Calculated properties

Compound & Symmetry & System & Method & Remark & Formation enthalpy [eV] \\
\hline
rubidium potassium silver antimonide Rb$_2$KAg$_3$Sb$_2$ & R-3m & neutral antisite Rb on the K sublattice, vs. pure elements, 32 atoms/cell & HSE06 & doubtful: it includes the strain energy of another functional's geometry & -0.1 \\
RuCo2CuAl4 & R-3m & neutral point defect V_Al (next to 4 Co, 3 Cu and 1 Ru), 32-atom supercell, referenced to the pure elements & r2SCAN & - & 2.7 \\
V3Mo2 & R-3m & neutral point defect v_V (next to 7 Mo and 7 V), 35-atom host supercell, Mo-rich regime & PBEsol & - & 3.3 \\
Ba6Pt2PdAu & R3 & neutral point defect Pd_i, 30-atom supercell, referenced to the pure elements & mBEEF & doubtful: it includes the strain energy of another functional's geometry & -0.8 \\
Cr2CoB2 & P4/mbm & neutral point defect V_Co, 40-atom supercell, referenced to the pure elements & r2SCAN & - & 1.9 \\
Ta2W2MoRu5 & P2/m & neutral point defect V_Ru (next to 2 Mo, 5 Ru, 2 Ta and 4 W), 30-atom supercell, referenced to the pure elements & r2SCAN & - & 2.5 \\
Tl2BiAsTe4 & P2/m & neutral point defect V_Tl (site 2 of 2), 32-atom supercell, referenced to the pure elements & HSE06 & doubtful: it includes the strain energy of another functional's geometry & 1.0 \\
Ca2RhAgN & P4/mmm & neutral point defect V_Ag, 30-atom supercell, referenced to the pure elements & SCAN+rVV10 & doubtful: it includes the strain energy of another functional's geometry & 0.5 \\